First-principles data

We ran the study of doping limits (r²SCAN+rVV10, against HSE06's band edges) on tetragonal magnesium beryllium telluride (MgBe4Te5) in I-4m2, No. 119 and found that its p-type doping limit above the valence-band top is -0.60 eV and its n-type doping limit below the conduction-band bottom is 0.878 eV.
When triclinic Tl2GeSe3 in P-1, No. 2 is calculated with the study of doping limits (r²SCAN+rVV10, against HSE06's band edges), the p-type doping limit above the valence-band top is -0.10 eV.
When monoclinic calcium aluminum oxide (CaAl2O4) in P21/c, No. 14 is calculated with the study of doping limits (r²SCAN, against HSE06's band edges), the p-type doping limit above the valence-band top is 1.58 eV.
We ran the study of doping limits (r²SCAN, against HSE06's band edges) on Ag2SnTe2S in Cc and found that its p-type doping limit above the valence-band top is -0.30 eV.
We ran the study of doping limits (r²SCAN, against HSE06's band edges) on AgZnGaTe3 in I-42d and found that its p-type doping limit above the valence-band top is 0.11 eV and its n-type doping limit below the conduction-band bottom is 0.52 eV.
When SrAlSiN3 in Cc is calculated with the study of doping limits (r²SCAN, against HSE06's band edges), the p-type doping limit above the valence-band top is 0.79 eV, the n-type doping limit below the conduction-band bottom is 1.52 eV and the lower doping limit is 0.79 eV.
We ran the study of doping limits (r²SCAN, against HSE06's band edges) on ZnAl2S4 in I-4 and found that its p-type doping limit above the valence-band top is 1.33 eV and its n-type doping limit below the conduction-band bottom is 0.59 eV.
We ran the study of doping limits (r²SCAN+rVV10, against HSE06's band edges) on roquesite (CuInS2) and found that its p-type doping limit above the valence-band top is -0.19 eV and its n-type doping limit below the conduction-band bottom is -0.20 eV.
We ran the study of doping limits (r²SCAN+rVV10, against HSE06's band edges) on tetragonal SrGe2P2 in P42mc, No. 105 and found that its p-type doping limit above the valence-band top is 0.15 eV and its n-type doping limit below the conduction-band bottom is 0.17 eV.
When triclinic lutetium zirconium oxide (Lu2ZrO5) in P-1, No. 2 is calculated with the study of doping limits (r²SCAN, against HSE06's band edges), the p-type doping limit above the valence-band top is 1.97 eV, the n-type doping limit below the conduction-band bottom is 0.80 eV and the lower doping limit is 0.80 eV.
When trigonal CsK2Sc(PO4)2 in P-3m1, No. 164 is calculated with the study of doping limits (r²SCAN, against HSE06's band edges), the p-type doping limit above the valence-band top is 0.44 eV.
We ran the study of doping limits (r²SCAN+rVV10, against HSE06's band edges) on orthorhombic AlAsTe in Pnma, No. 62 and found that its p-type doping limit above the valence-band top is 0.25 eV.
When scheelite-type PbWO4 in I41/a, No. 88 is calculated with the study of doping limits (r²SCAN, against HSE06's band edges), the p-type doping limit above the valence-band top is 1.11 eV and the n-type doping limit below the conduction-band bottom is 0.81 eV.
We ran the study of doping limits (r²SCAN, against HSE06's band edges) on AlSi2P in I-42d and found that its p-type doping limit above the valence-band top is 0.66 eV and its n-type doping limit below the conduction-band bottom is 0.217 eV.
We ran the study of doping limits (r²SCAN, against HSE06's band edges) on rhombohedral calcium vanadium oxide (Ca3V2O8) in R-3m, No. 166 and found that its p-type doping limit above the valence-band top is 2.02 eV.
We ran the study of doping limits (r²SCAN, against HSE06's band edges) on GaGeO3 in P-31m and found that its p-type doping limit above the valence-band top is 2.26 eV.
When orthorhombic ZnIn2GeN4 in Pmn21, No. 31 is calculated with the study of doping limits (r²SCAN, against HSE06's band edges), the p-type doping limit above the valence-band top is 1.39 eV and the n-type doping limit below the conduction-band bottom is -1.20 eV.
When double perovskite Ca2ScSbO6 is calculated with the study of doping limits (r²SCAN, against HSE06's band edges), the p-type doping limit above the valence-band top is 1.57 eV and the n-type doping limit below the conduction-band bottom is 1.61 eV.
When monoclinic calcium lanthanum tantalum oxide (Ca2LaTaO6) in P21, No. 4 is calculated with the study of doping limits (r²SCAN, against HSE06's band edges), the p-type doping limit above the valence-band top is 2.05 eV, the n-type doping limit below the conduction-band bottom is 1.29 eV and the lower doping limit is 1.29 eV.
We ran the study of doping limits (r²SCAN, against HSE06's band edges) on ZnBeGe2N4 in Pc and found that its p-type doping limit above the valence-band top is 1.30 eV, its n-type doping limit below the conduction-band bottom is 0.90 eV and its lower doping limit is 0.90 eV.
We ran the study of doping limits (r²SCAN, against HSE06's band edges) on calcite-type GaBO3 in R-3c, No. 167 and found that its p-type doping limit above the valence-band top is 1.11 eV and its n-type doping limit below the conduction-band bottom is 0.47 eV.
When orthorhombic silver zinc indium selenide (AgZnInSe3) in C2221, No. 20 is calculated with the study of doping limits (r²SCAN, against HSE06's band edges), the p-type doping limit above the valence-band top is 0.37 eV, the n-type doping limit below the conduction-band bottom is -0.04 eV and the higher doping limit is 0.37 eV.
We ran the study of doping limits (r²SCAN, against HSE06's band edges) on tetragonal BaO2 and found that its p-type doping limit above the valence-band top is 0.42 eV.
We ran the study of doping limits (r²SCAN+rVV10, against HSE06's band edges) on rhombohedral tin oxide (Sn2O3) in R-3, No. 148 and found that its p-type doping limit above the valence-band top is 0.37 eV.